Calculated properties

Task: estimate the r2SCAN+rVV10 result for KIn2Br3 in I4/mmm, no. 139.
Answer: average Bader volume of K 21.7 Å3, average Bader volume of In 31.8 Å3 and average Bader volume of Br 41.8 Å3

Task: estimate the r2SCAN result for La4CoInTe in Cmcm.
Answer: average Bader volume of La 26.6 Å3, average Bader volume of Co 20.4 Å3, average Bader volume of In 48.9 Å3 and average Bader volume of Te 46.0 Å3

Task: estimate the r2SCAN result for Na3U2VSe6 in C2/m.
Answer: average Bader volume of Na 9.7 Å3, average Bader volume of U 21.5 Å3, average Bader volume of V 13.1 Å3 and average Bader volume of Se 36.0 Å3

Task: estimate the r2SCAN result for NaBaP3O9 in P2_12_12_1, no. 19.
Answer: average Bader volume of Na 8.6 Å3, average Bader volume of Ba 24.3 Å3, average Bader volume of P 2.9 Å3 and average Bader volume of O 16.9 Å3